DFT results

We ran HSE06 on r2SCAN+rVV10 geometries on vacancy-compensated Mg-doped Pca2₁ HfO2, Mg on 3.12% of cation sites and vacancies on 1.56% of O sites (stress-free, one quasi-random Hf31MgO63 cell, uniform polarization reversal with the polar and spacer layers swapping roles) (remark: another path to the same state is lower) and found that its calculated band gap Eg (at the transition state) is 5.5 eV.
When conversion of surface-bound cyclo[C(CHCH3)CHCHCHCHCH] to cyclo[C(CHCH2)CHCHCHCHCH] by O adatoms, with OH* as co-product, on Ru(0001) is calculated with harmonic transition-state theory on optB88-vdW//rev-vdW-DF2 (remark: the same calculation in rev-vdW-DF2 missed its lab check on barriers), the log10 of the forward rate constant in s⁻¹ at 200 °C, per site at unit coverages is -3.7, the log10 of the forward rate constant in s⁻¹ at 300 °C, per site at unit coverages is -0.9, the log10 of the forward rate constant in s⁻¹ at 400 °C, per site at unit coverages is 1.1 and the log10 of the reverse rate coefficient in s⁻¹ per surface site at 300 °C, for unit coverages of the reacting species is 2.9.
When gaseous Ge(iPr)Cl3 (name: trichloro(isopropyl)germane) is calculated with ωB97M-V//ωB97X-D3(BJ), the contribution of chlorine 3p atomic orbitals to the molecular orbital holding the excess electron in the relaxed anion is 39 %, the contribution of germanium 4s atomic orbitals to the molecular orbital holding the excess electron in the relaxed anion is 24 %, the contribution of germanium 4p atomic orbitals to the molecular orbital holding the excess electron in the relaxed anion is 24 %, the contribution of carbon 2p atomic orbitals to the molecular orbital holding the excess electron in the relaxed anion is 6 % and the r_rms (added-electron orbital, anion at its optimized geometry) is 2.2 angstrom.
When wurtzite ZnO with Mg on 50% of the cation sites, with the dopants confined to every second basal plane (stress-free, Zn24Mg24O48 cell, lowest unconstrained path found for polarization reversal in 48 formula units) is calculated with r2SCAN+rVV10, the transition-state volume per cation is 22.71 Å3, the saddle-point c/a ratio is 1.362 and the calculated band gap Eg (at the transition state) is 2.3 eV.
We ran r2SCAN+rVV10 on the reaction SnH2* → SnH* + H* (decomposition of an adsorbed fragment; the group's H moves to a surface Si atom that is two bonds from its site) bridging the two atoms of one dimer (Si and Si) on otherwise unpassivated Si(001)-(2×1) (2.36 nm² cell) and found that its d(H–Si) at the TS (bond formed) is 1.84 angstrom, its R(Sn-H) in the transition-state geometry, bond broken is 1.99 angstrom and its lower bound on the TS imaginary frequency is 618 1/cm.
We ran scalar-relativistic ωB97M-V on an isolated neutral Ir–Bi atom pair (lowest electronic state found, relative to the separate atoms) (remark: not checked against measurements) and found that its E_int at R = 1 Å is 386.9 eV and its E_int at R = 1.1 Å is 248.1 eV.
We ran optB88-vdW//r2SCAN+rVV10 on the reaction Hf(NMe2)4 → C8H23HfN4* + H* (by C-H scission; Hf(NMe2)4 = tetrakis(dimethylamido)hafnium) at a full inhibitor layer of 2,2,6,6-tetramethyl-3,5-heptanedione (enol) (bound by Hthd → C11H19O2* + ½ H2; 1.3 per nm²) on bare tungsten(110) (1.48 nm² cell) (remark: not checked against measurements) and found that its transition-state level, with the zero of energy at the separated reactants is 0.06 eV, its ETS − EIS, with the adsorbed state as initial state (IS) is 1.14 eV and its ΔE‡ shift of the TS level by the inhibitor (inhibited − uninhibited, best site on each) is 2.99 eV.
When the gas-phase dissociative electron attachment e⁻ + MeC≡CMe → CH3CC + CH3⁻ (parent molecule: 2-butyne) is calculated with CCSD(T)//ωB97X-D3(BJ) (remark: not checked against measurements), the thermodynamic threshold energy at 0 K is 5.30 eV.
When the gas-phase reaction Y(OiPr)3 + NH3 → Y(NH2)(OiPr)2 + iPrOH is calculated with r2SCAN-D4//PBE0-D3(BJ) (remark: not checked against measurements), the ΔrH(298 K) is 81.1 kJ mol⁻¹.
We ran r2SCAN+rVV10 on the reaction S-S + HF → S-F + H-S of one molecule with one S-S bond in a-GeS2 (at one 2.02 Å bond picked for a low product and as typical, with the attacked S bonded to 1 S and 1 Ge, and the leaving S to 1 S and 1 Ge at an angle of 105° to the bond, at the transition state) (remark: a learned potential made the glass) and found that its imaginary frequency ν‡ with the rest of the glass network frozen is 156 1/cm, its S(attacked)–S(leaving) distance is 2.15 angstrom, its S(attacked)–F(molecule) distance is 1.83 angstrom, its distance between the F of the molecule and the transferred H is 3.25 angstrom and its separation between the departing sulfur and the hydrogen being transferred is 1.37 angstrom.
When H2SO4 attack on a Si(OH)F2-OSiH3 cluster representing SiO2 with Si–O bond rupture in aqueous medium (3 further explicit waters, etchant at 1 mol/L, its parts already together, associative path) is calculated with r2SCAN-D4/SMD//B3LYP-D4 (remark: this method missed its lab check; the change with temperature is unreliable), the log10 of the per-bond transition state theory rate in s⁻¹ at 80 °C with 1 M preformed etchant complex is 1.2 and the log10 of the per-bond transition state theory rate in s⁻¹ at 160 °C with 1 M preformed etchant complex is 1.5.
When gaseous Ni(O2CH) (name: (formato)nickel) is calculated with ωB97M-V without VV10//ωB97X-D3(BJ), the molecular dipole moment is 2.68 D.